Computed values

RPBE harmonic vibrations predicts that +2% strained Pd/Pt/Au(111) at 50 °C has a M–CO stretching frequency of atop CO of 460 1/cm and a C-O bond stretching frequency of CO in the on-top position of 2050 1/cm.
RPBE harmonic vibrations gives the Pd3Au overlayer on Pd(111) (+0.5% strain, 250 °C) a M–CO stretching frequency of atop CO of 431 1/cm and a C-O bond stretching frequency of CO in the on-top position of 2061 1/cm.
RPBE harmonic vibrations predicts that +1% strained Pt/Re/Rh(111) at 150 °C has a M–CO stretching frequency of atop CO of 441 1/cm and a C-O bond stretching frequency of CO in the on-top position of 2058 1/cm.
RPBE harmonic vibrations gives −0.6% strained Pt/Re/Os(0001) at 170 °C a M–CO stretching frequency of atop CO of 448 1/cm and a C-O bond stretching frequency of CO in the on-top position of 2064 1/cm.
RPBE harmonic vibrations predicts that Re(0001)-supported Au3Pd at a temperature of 0 °C has a M–CO stretching frequency of atop CO of 374 1/cm.
RPBE harmonic vibrations gives Pt/Co/Ru(0001) at 150 °C a M–CO stretching frequency of atop CO of 410 1/cm.
PBE predicts that Pd3Rh/Rh/Au(111) at +1.4% strain, 50 °C has a M–CO stretching frequency of atop CO of 482 1/cm and a C-O bond stretching frequency of CO in the on-top position of 2000 1/cm.
RPBE harmonic vibrations predicts that the Pt3Sn overlayer on Re(0001) (+2% strain, 250 °C) has a M–CO stretching frequency of atop CO of 421 1/cm and a C-O bond stretching frequency of CO in the on-top position of 2047 1/cm.
RPBE harmonic vibrations gives Pd(111), 50 °C a M–CO stretching frequency of atop CO of 446 1/cm and a C-O bond stretching frequency of CO in the on-top position of 2055 1/cm.
RPBE harmonic vibrations gives Pt/Os(0001) at −1% strain, 150 °C a M–CO stretching frequency of atop CO of 457 1/cm and a C-O bond stretching frequency of CO in the on-top position of 2070 1/cm.
RPBE harmonic vibrations gives Ag3Pd/Ag(111) at −1% strain, 150 °C a M–CO stretching frequency of atop CO of 402 1/cm.
RPBE harmonic vibrations gives Pt3Ag on Co/Rh(111) at a temperature of 200 °C a M–CO stretching frequency of atop CO of 435 1/cm.
RPBE harmonic vibrations predicts that the Pd-on-Pt(111) slab (strain +0.5%, temperature 240 °C) has a M–CO stretching frequency of atop CO of 445 1/cm and a C-O bond stretching frequency of CO in the on-top position of 2056 1/cm.
RPBE harmonic vibrations gives the Pt3Sn overlayer on Re/Pd(111) (+2% strain, 50 °C) a M–CO stretching frequency of atop CO of 444 1/cm and a C-O bond stretching frequency of CO in the on-top position of 2052 1/cm.